r²SCAN+SOC gives V_Ga[0] in CeNiGa in P-62m (27-atom supercell) (remark: doubtful) a density of states within about 0.4 eV of the Fermi level of 1.874 states/eV per atom.
r2SCAN gives SnGe5Si2 in I-4 a lattice constant a of 5.721 Å and a lattice constant c of 11.41 Å.
PBEsol predicts that V_O[0] (site 3 of 4) in SiP2O7 in P21/c (40-atom supercell, elemental reference states) has a formation energy of 4.48 eV.
PET-MAD-S 1.6 (machine-learned potential) predicts that Zn4N2HF in F222 has a volume of 10.7 Å³ per atom.
rVV10 gives NaAuI3 (010) in C2/m (8.1 Å thick) (remark: doubtful: it includes the strain energy of another functional's geometry) a surface energy of 0.20 J/m².
r2SCAN predicts that SrAg2GaGe (100) in I4mm (9.0 Å thick) has a work function of 3.54 eV.
PBEsol gives Cr2Fe in Fmmm a Poisson's ratio (Hill average) of 0.298, a longitudinal speed of sound in a polycrystal of 7.235 km/s, a transverse speed of sound in a polycrystal of 3.882 km/s and an elastic Debye temperature of 580.7 K.
PET-OMat-S (machine-learned potential) gives a neutral H interstitial in Heusler NbCo2Al in Fm-3m (32-atom cell, from the pure elements) a formation energy of 0.44 eV.
HSE06 gives the (100) surface of AuSn5Sb4 in I4/mmm (8.5 Å film) (remark: doubtful) a density of states within about 0.2 eV of the Fermi level of 0.337 states/eV per atom.
optB88-vdW predicts that AgInSn2 in P4/mmm has a density of states within about 0.2 eV of the Fermi level of 0.399 states/eV per atom and a mean Fermi velocity of 9.507 10⁵ m/s.
PBEsol gives Mn6Co6WGe5 in Cm (close pair) a shortest distance between the two W atoms of 3.029 Å.
HSE12 predicts that Zr_K in KNbO3 in Pm (on 1 of 6 sublattice sites) (remark: doubtful) has a net spin moment of the cell of 0.000 μB and a largest spin moment on one atom of 0.000 μB.
HSE06 predicts that Sc5FeZn4 (110) in P4/mmm (9.1 Å thick) (remark: doubtful) has a work function of 3.81 eV.
LDA predicts that SrTa2O6 in P-31m (remark: doubtful: it includes the strain energy of another functional's geometry) has a formation energy of -3.35 eV per atom.
PBEsol+DMFT gives the (001) surface of Ba2CuO4 in I4/mmm (6.4 Å film) a largest lasting moment of a d shell in the paramagnet of 0.059 μB, a largest instantaneous moment of a d shell of 0.886 μB and a mass enhancement of the quasiparticles of 1.072.
r²SCAN+rVV10 gives CsScMnBr6 (11-20) in P312 (3.4 Å thick) a net magnetic moment of 0.56 μB per atom.
revTPSS predicts that Ag2In2GeO6 in C2/m has a theoretical band gap of 0.60 eV.
HSE06 gives Si_Ge in SrMgIrGe2 in I-4m2 (on 1 of 10 sublattice sites) a substitution energy of -0.08 eV.
PBEsol gives Mg4Hf3ZrCu3AgIn4 in R3m a formation energy of -0.08 eV per atom.
r²SCAN+D3(BJ) gives Ni2CuTeS5 in Cm a volume of 16.6 Å³ per atom.
PBEsol gives As_Fe (site 2 of 2) in 6H-BaFeO3 in P63/mmc (on 1 of 6 sublattice sites) a density of states within about 0.4 eV of the Fermi level of 0.221 states/eV per atom, a spin polarisation near the Fermi level of -77.27 %, a net spin moment of the cell of 17 μB and a largest spin moment on one atom of 3.559 μB.
r2SCAN predicts that W_Cu in stannite Cu2CdSnSe4 in I-42m (on 1 of 8 sublattice sites) has a substitution energy of 3.38 eV.
LDA gives Bi2Sb2S2Te3Se in Cm a mean electron effective mass of 0.30 electron masses.
HSE12 predicts that the (001) surface of Nb6Mo5Rh in Immm (13.5 Å film) (remark: doubtful: it includes the strain energy of another functional's geometry) has a surface energy of 3.22 J/m².